Computed values

rhombohedral Li2Ag2Al (space group R-3m) by r²SCAN, for the best-conducting or the mean polarisation => energy of the lowest plasmon for the best-conducting or the mean polarisation 3.18 eV
cubic LiZrRuRh (space group F-43m) by r²SCAN+rVV10, for the best-conducting or the mean polarisation => energy of the lowest plasmon for the best-conducting or the mean polarisation 11.06 eV
tetragonal BaIn8 (space group P4/mmm) by r²SCAN, for the best-conducting or the mean polarisation => energy of the lowest plasmon for the best-conducting or the mean polarisation 10.71 eV
rhombohedral Sr2Pt (space group R-3m), wavelength: 633, thickness: 10 by PBEsol, for the best-conducting or the mean polarisation => energy of the lowest plasmon for the best-conducting or the mean polarisation 6.73 eV
LiBa2AgPo4 (space group P-4m2) by r²SCAN, for the best-conducting or the mean polarisation => energy of the lowest plasmon for the best-conducting or the mean polarisation 1.81 eV
trigonal RaAcAu3Pb (space group P3m1), wavelength: 633, thickness: 10 by r²SCAN, for the best-conducting or the mean polarisation => energy of the lowest plasmon for the best-conducting or the mean polarisation 9.31 eV
LiTiPt2 (space group Fm-3m) by r²SCAN, for the best-conducting or the mean polarisation (remark: above a zero of ε1 at 2.06 eV that is too damped to count) => energy of the lowest plasmon for the best-conducting or the mean polarisation 10.31 eV
tetragonal Ta5O11 (space group P-4m2) by r²SCAN+rVV10, for the best-conducting or the mean polarisation => energy of the lowest plasmon for the best-conducting or the mean polarisation 2.24 eV
tetragonal LiZrPt2 (space group P4/mmm) by r²SCAN, for the best-conducting or the mean polarisation (remark: above a zero of ε1 at 1.22 eV that is too damped to count) => energy of the lowest plasmon for the best-conducting or the mean polarisation 11.38 eV
orthorhombic Ca2CuZn (space group Amm2) by r²SCAN, for the best-conducting or the mean polarisation => energy of the lowest plasmon for the best-conducting or the mean polarisation 10.57 eV
rhombohedral Li15Cu8As6 (space group R-3m), wavelength: 633, thickness: 10 by r²SCAN, for the best-conducting or the mean polarisation (remark: above a zero of ε1 at 0.76 eV that is too damped to count) => energy of the lowest plasmon for the best-conducting or the mean polarisation 14.38 eV
orthorhombic CsCdIn2 (space group Cmcm) by r²SCAN+rVV10, for the best-conducting or the mean polarisation => energy of the lowest plasmon for the best-conducting or the mean polarisation 7.51 eV